Computed values

With r²SCAN, we obtain for Mg2Pt9Sb (P4/mmm) a states at Fermi level with spin-orbit coupling of 0.64 per eV per atom.
With r²SCAN, we obtain for hexagonal MgAgGa (#189) a bulk modulus of 73 GPa.
Calculations on cubic MnFr<sub>3</sub>H<sub>6</sub> (No. 225) with r²SCAN yield a reflectance (450 nm) of 10 %, a reflectance (550 nm) of 7 %, a reflectance (633 nm) of 6 % and a reflectance (650 nm) of 6 %.
With r2SCAN shifted to the HSE06 gap, we obtain for cubic NaBa$_4$Sb$_3$O$_{12}$ (#229) a refractive index at long wavelengths of 1.95, an electronic permittivity of 3.79, a refractive index at 589 nm of 1.98, a Abbe number of 35, an onset of direct absorption at 1 per μm of 4.07 eV and a calculated onset above band gap of 0.48 eV.
With r²SCAN, we obtain for monoclinic Mg$_5$Ni$_3$ (#15) a colour CIELAB (L*) of 80, a colour CIELAB (a*) of 6, a colour CIELAB (b*) of -7 and a colour CIELAB (C*) of 9.
Calculations on tetragonal AgCu$_2$GeS$_4$ (#121) with r²SCAN (remark: metallic, and in good metals electrons carry most of the heat) yield a bulk over shear modulus of 3.27, a longitudinal sound speed of 4.84 km/s, a transverse sound speed of 2.26 km/s, a mean sound speed of 2.54 km/s, a Debye temperature of 282 K and a minimum lattice thermal conductivity of 0.72 W/(m K).
Calculations on orthorhombic ZnCr$_2$PaO$_8$ (#22) with r2SCAN+SOC yield a spin magnetisation of 0.23 T.
Calculations on hexagonal Mg$_4$RhIrGe$_2$ (#187) with r²SCAN yield an absorption of a small sphere in water (400 to 700 nm) of 20 μm²/μm³ and an absorption of a small sphere in water (700 to 1350 nm) of 4.5 μm²/μm³.
With r2SCAN shifted to the HSE06 gap, we obtain for orthorhombic disodium ditungstate (#36) a refractive index at long wavelengths of 2.10, an electronic permittivity of 4.43, a refractive index at 589 nm of 2.18, a birefringence at long wavelengths of 0.066, a birefringence at 589 nm of 0.072 and a Abbe number of 20.
With HSE06, we obtain for monoclinic Na$_3$Ce$_2$AcTe$_6$ (#12) a calculated band gap of 2.14 eV.
Calculations on KDyO2 (R-3m) with r²SCAN yield a formation energy of -3.04 eV/atom.
Calculations on rhombohedral lead niobate (#146) with r²SCAN yield an electron density of states mass of 15 m_e, an effective density of conduction states at 300 K of 1.5e+21 per cm³, a distance to the next conduction band of 0.28 eV, a hole mass of 2.3 m_e, a hole density of states mass of 9.5 m_e and an effective density of valence states at 300 K of 7.3e+20 per cm³.